First-principles data

[r²SCAN ΔSCF on r²SCAN+rVV10 geometries] bixbyite-phase In₂O₃(111) after hydroxylation, with 3.4 OH/nm² in bridging positions, surface In atom (bonded to 5 O; 1.7 Å below the surface's top heavy atom; one of 3 alike): In 3d5/2 core-level shift with respect to the substrate line = 0.53 eV, initial-state term of ΔE_B(In 3d5/2) relative to the substrate line = 0.49 eV, final-state (screening) contribution to the In 3d5/2 binding energy shift from the substrate line = 0.04 eV
[r²SCAN ΔSCF on r²SCAN+rVV10 geometries] a-InGaZnO₄ with OH coverage of 6.9 nm⁻², In atom (bonded to 3 Cl, and to 2 O of the surface) of intact adsorbed InCl3, coverage 0.86 per nm² (remark: not checked against measurements; one small patch, and a learned potential made the glass; the surface is metastable, as it has a lower form; partly dissociated, with a bond stretched by over 18%; a bond of the surface opens): In 3d5/2 binding energy shift relative to In bonded to 3 Cl in gas-phase InCl₃ = -2.98 eV, initial-state contribution to the In 3d5/2 core-level shift relative to In bonded to 3 Cl in gas-phase InCl₃ = -1.81 eV, screening term in ΔE_B(In 3d5/2) relative to In bound to 3 Cl in InCl₃(g) = -1.17 eV